tetragonal NiCuAl$_2$ (P4/mmm, No. 123)
functional: DFT (PBEsol)
lowest zone-center optical phonon frequency (negative if imaginary): 152.4 cm-1

orthorhombic ZnSnPAs (I2$_1$2$_1$2$_1$, No. 24)
functional: MACE-MPA-0 (machine-learned potential)
remark: without LO-TO splitting
highest-frequency Γ mode without LO–TO splitting: 310 cm-1

rhombohedral CuInI$_4$ (R$\bar{3}$m, No. 166)
functional: DFT (r2SCAN)
mean density of states in a window of roughly ±0.2 eV centred on E$_F$: 0.950 states/eV per atom

Hg3SSeTe (P3m1)
functional: DFT (PBE)
remark: doubtful
elastic modulus C$_{44}$: 11.66 GPa
Voigt-Reuss-Hill Poisson ratio ν$_{VRH}$: 0.368
polycrystalline longitudinal elastic wave velocity v$_l$: 2.749 km/s
speed of sound (shear waves, polycrystal): 1.256 km/s
Θ$_D$ (elastic): 133.5 K

Ni4GeSi3 (Pm)
functional: DFT (PBE)
volume: 12.6 A^3/atom

monoclinic ordered Ba$_{0.5}$Sr$_{0.5}$TiO$_3$ (Pm, No. 6), at 3 GPa
functional: PET-MAD-S 1.6 (machine-learned potential)
volume: 12.2 A^3/atom

cubic FeMn$_3$ (Pm$\bar{3}$m, No. 221)
functional: PET-OMat-S (machine-learned potential)
remark: without LO-TO splitting
highest-frequency Γ mode without LO–TO splitting: 292 cm-1

orthorhombic ErHfC$_4$ (Pmmm, No. 47)
functional: DFT (PBEsol)
mean density of states in a window of roughly ±0.2 eV centred on E$_F$: 0.867 states/eV per atom
spin polarization P close to the Fermi level: -78.45 %
highest spin moment of any atom: 2.351 μB

hexagonal KSnAs (P6$_3$mc, No. 186)
functional: PET-OMat-S (machine-learned potential)
elastic modulus C$_{44}$: 13.21 GPa
Voigt-Reuss-Hill Poisson ratio ν$_{VRH}$: 0.245
polycrystalline longitudinal elastic wave velocity v$_l$: 3.290 km/s
speed of sound (shear waves, polycrystal): 1.913 km/s
Θ$_D$ (elastic): 197.4 K

tetragonal ordered Ba$_{0.5}$Ca$_{0.5}$NbO$_3$ (P4/mmm, No. 123), +1.5% uniaxial strain along [100]
functional: PET-MAD-S 1.6 (machine-learned potential)
volume: 13.4 A^3/atom

B1 InN
functional: DFT-LDA
B$_0$: 190 GPa
expt.: bulk modulus = 170 GPa (rocksalt)

trigonal ordered CdSe$_{0.25}$Te$_{0.75}$ (P3m1, No. 156), -1% biaxial strain in the (0001) plane
functional: bond-order (force field)
remark: without LO-TO splitting
highest-frequency Γ mode without LO–TO splitting: 211 cm-1